## tetragonal Y2MnTiO6 (P4/mmm, tetragonal)
MACE-MPA-0 (machine-learned potential) results
lowest optical phonon frequency at Γ (imaginary shown as negative): -154.2 cm^-1

## orthorhombic ordered In0.75Ga0.25P (Amm2, orthorhombic), +0.75% biaxial strain in the (001) plane
DFT (LDA) results
volume per atom: 23.7 Å^3/atom

## rhombohedral LiAgTaNbO6 (R3, rhombohedral)
SCAN results
E_form: -2.46 eV per atom

## tetragonal ordered CdSe0.5S0.5 (P-4m2, tetragonal), +2% uniaxial strain along [100], other dimensions held
PBE+D3(BJ) results
electron effective mass: 0.09 mₑ

## wurtzite cadmium selenide (P63mc, hexagonal)
DFT (r2SCAN) results
remark: without LO-TO splitting
highest optical phonon frequency at Γ: 184 cm^-1

## rhombohedral Pb2Si3C3Sn2 (R3m, rhombohedral)
DFT-PBEsol results
density of states within about 0.2 eV of the Fermi energy: 0.223 states/eV per atom

## rhombohedral GeIn2STe3 (R3m, rhombohedral)
DFT (LDA) results
volume per atom: 26.4 Å^3/atom

## tetragonal Sr2TiRuO6 (I4/m, tetragonal)
DFT-PBE results
volume per atom: 12.3 Å^3/atom

## antifluorite potassium hexachlorostannate
DFT (r2SCAN) results
a-axis length: 10.02 angstrom
calculated density: 2.704 g/cm3
mean NN distance: 2.687 angstrom
experiment: a = 9.99 Å (K2PtCl6 type (J1_1)), density 2.7 g/cm³ (cubic I1_1)

## monoclinic ordered CsCdSbSe0.5S2.5 (Cm, monoclinic)
DFT-PBE results
computed lowest direct bandgap: 1.351 eV

## trigonal ordered AlSe0.75S0.25 (P3m1, trigonal)
PBE+D3(BJ) results
electron effective mass: 0.48 mₑ

## Sn2PtSSe5, sheet, +1.5% biaxial strain in its plane
DFT-PBEsol results
remark: doubtful
electron affinity χ: 4.78 eV